DFT results

## ordered HfAs0.5P0.5 [R-3m]
r²SCAN results
remark: doubtful: it includes the strain energy of another functional's geometry
formation enthalpy: -1.25 eV/atom

## Y6AlSb2 [P-62m], neutral Al-on-Sb antisite (Al_Sb), relative to the pure elements, supercell of 27 atoms
PBEsol results
defect formation energy: 1.89 eV